Calculated properties

When a neutral Ca vacancy (V_Ca) in Ga₃ZnAg₄Ca₂ in P4̄m2, tetragonal (vs. pure elements, 30 atoms/cell) is calculated with PET-OMAD-S (machine-learned potential), the defect formation enthalpy ΔH_f is 2.94 eV.

When the (110) Ir₈Hf surface in I4/mmm, tetragonal (t_film = 11.6 Å) is calculated with r²SCAN, the surface energy γ is 2.97 J m-2.

When a neutral Ti vacancy (V_Ti) in Rh₂Ti₂La in I4/mmm, tetragonal (vs. pure elements, 25 atoms/cell) is calculated with PET-OMat-S (machine-learned potential), the defect formation enthalpy ΔH_f is 2.01 eV.

When the (110) GaSrSb surface in Pnma, orthorhombic (t_film = 8.3 Å) is calculated with vdW-DF2, the work function φ is 3.75 eV.

When a neutral Au vacancy (V_Au) (site 3 of 3) in Au₃Pd in Pmm2, orthorhombic (32-atom cell, Pd-rich growth conditions) is calculated with HSE (remark: doubtful: it includes the strain energy of another functional's geometry), the defect formation enthalpy ΔH_f is 0.88 eV.

We ran DD-PBE0 on a Rh atom occupying a Ge lattice site (Rh_Ge) in Ge₂N₂O in Cm, monoclinic (1/12 substitution) and found that its computed largest eigenvalue gap in the neighborhood of the Fermi level is 3.038 eV, its computed energy gap between occupied and unoccupied states is 3.038 eV, its total spin magnetic moment of the cell is 1 Bohr magnetons and its maximum spin magnetic moment on a single atom is 0.514 Bohr magnetons.

When ordered Mg₀.₅Hg₀.₅Se in Pmn2₁, orthorhombic is calculated with GGA-PBEsol, the incompressibility is 48 GPa.

When Pd₂Ca₃As₄ in C2/m, monoclinic is calculated with r²SCAN, the volume is 21.6 Å^3/atom.